Computed values

According to r2SCAN+U+rVV10, FeNpI6 (#162) has a density of states effective mass for electrons of 4.2 m_e, a N_c at room temperature of 2.1e+20 cm^-3, an energy offset of the next same-spin conduction band of 0.00 eV, an exchange splitting between the conduction band minima of the two spin channels of 0.82 eV, a hole eff. mass of 3.3 m_e and a m*_DOS,h of 3.3 m_e.
At the r2SCAN+rVV10 level, TlAgPaTe3 (#63) shows a density of states effective mass for electrons of 5.6 m_e, a N_c at room temperature of 3.3e+20 cm^-3, an energy offset of the next same-spin conduction band of 0.00 eV, a m*_DOS,h of 26 m_e, a valence band effective density of states N_v at room temperature of 3.4e+21 cm^-3 and an energy separation to the next valence band of the same spin of 0.00 eV.
According to r²SCAN, La6YAl2 (C2/m) has a shear modulus of 17.4 GPa, a Young's modulus (Y) of 44.4 GPa, a Poisson ratio of 0.27, a ρ_calc of 5.46 g/cm3, a hydrostatic bulk modulus of 32.0 GPa and a universal elastic anisotropy index of 1.3.
At the r2SCAN+rVV10 level, Sr2PdIn (R3m) (remark: elastically unstable) shows an elastic constant C11 of 43.2 GPa, an elastic constant C12 of 44.8 GPa, an elastic constant C13 of 12.3 GPa, an elastic constant C33 of 20.1 GPa, an elastic constant C44 of 6.3 GPa and an elastic constant C14 of 2.6 GPa.